DFT results

PET-OMAD-S (machine-learned potential) run on MoWTaAs3 (space group P3m1, No. 156) finished: enthalpy of formation = -0.26 eV/atom
LDA run on InAu5 (space group Pmm2, No. 25) finished: enthalpy of formation = -0.04 eV/atom
LDA run on WPCl (space group P-6m2, No. 187) (remark: doubtful: it includes the strain energy of another functional's geometry) finished: enthalpy of formation = -0.17 eV/atom
r2SCAN run on CaF2-type NiSi2 finished: enthalpy of formation = -0.35 eV/atom [experimental value: formation enthalpy = -87 kJ/mol]
MACE-MPA-0 (machine-learned potential) run on Sc2CdSi2O8 (space group P-3c1, No. 165) finished: enthalpy of formation = -2.92 eV/atom
r2SCAN+rVV10 run on PbLaPI2 (space group P-6m2, No. 187) finished: enthalpy of formation = -0.75 eV/atom
r2SCAN run on SnSc2CdO6 (space group P-6m2, No. 187) finished: enthalpy of formation = -2.44 eV/atom
r2SCAN run on ordered Cd2Ge0.5Si0.5O4 (space group I-4, No. 82) (remark: doubtful: it includes the strain energy of another functional's geometry) finished: enthalpy of formation = -1.77 eV/atom